First-principles data

| Crystal | Case | Functional | Remark | Hf 4f7/2 binding energy (referenced to the vacuum level of the adsorbate-free surface, calibrated to one measured line) [eV] |
|---|---|---|---|---|
| aminated m-HfO₂(001) with 3.8 bridging NH₂/nm² and 3.8 bridging OH/nm² | surface Hf atom (bonded to 5 O, and to 2 O of the adsorbate; 1.3 Å below the adsorbate-free surface's top heavy atom) beside reacted CO2 (turned into CH2NO2 (with NH2 from the slab, on Hf)), coverage 0.95 per nm² | HSE06 ΔSCF on r2SCAN+rVV10 geometries | its lab check passed, but had no case like this; the surface is metastable, as it has a lower form; its calibration, in a metal, may not carry over; other products may be lower; less sure for a transition metal in a compound | 20.77 |